| formula | symmetry | method | mean electron effective mass [electron masses] |
|---|---|---|---|
| Cs2PdTeO6 | No. 164 | r²SCAN | 5.80 |
| La2CuFeO6 | No. 148 | r2SCAN+U | 1.40 |